Simulation summary

One impact of a neutral 25 eV Ar atom on Si(111) carrying a monolayer of CH₃, one on every top Si (incident along the normal, aimed at a point 0.1 Å from the highest Si atom, on a line that passes 0.96 Å from H 2.3 Å above the top and 0.99 Å from H 2.3 Å above the top, slab at 0 K, at the moment of the greatest force on the projectile) was studied in RPBE on r2SCAN geometries (remark: not checked against measurements; one trajectory, not a mean), where its potential energy U, with U = 0 for the slab at rest and the projectile infinitely far away equals 8.49 eV. Within r2SCAN, one impact of a neutral 50 eV Ar atom on low-quartz SiO₂(0001) with 9.7 geminal silanols per square nanometre, in which 9.7 OH per square nanometre have been exchanged for F (incident along the normal, on a line that passes 1.19 Å from F 1.3 Å above the top and 1.39 Å from Si at the top, slab at 0 K, at the moment of the greatest force on the projectile) (remark: not checked against measurements; one trajectory, not a mean) is found to have a potential energy U, with U = 0 for the slab at rest and the projectile infinitely far away of 23.64 eV. One impact of a neutral 25 eV C atom on bare monoclinic HfO2(-111) (incident along the normal, aimed at a point 0.1 Å from the highest Hf atom, on a line that passes 1.69 Å from O at the top and 0.10 Å from Hf 0.9 Å below the top, slab at 0 K, at the moment of the greatest force on the projectile) was studied in r2SCAN+rVV10 on r2SCAN geometries (remark: not checked against measurements; one trajectory, not a mean), where its potential energy U, with U = 0 for the slab at rest and the projectile infinitely far away equals 22.03 eV.